According to r2SCAN meta-GGA, an O atom (bonded to 1 Ga and 3 Zn; 2.94 Å from the defect) at an O vacancy holding one H (charge -1; as H on metal; the missing O was bonded to 1 In, 1 Ga and 1 Zn; nearest metals In at 1.6 Å, Ga at 1.7 Å, Zn at 2.5 Å, Zn at 2.7 Å and Ga at 3.7 Å) in amorphous-phase InGaZnO4 (remark: not checked against measurements; a learned potential made the glass; metals trap two of the electrons, and in HSE06 such forms are almost never as stable as charge +1; without the cell's charged background, about 0.2 eV higher per unit of positive charge; with the core hole its sign may differ) has an O 1s BE shift (initial state only) vs. mean O BE of the defect-free film of 0.49 eV and an initial-state O 1s core-level binding energy shift relative to the same atom in the defect-free structure of 0.22 eV.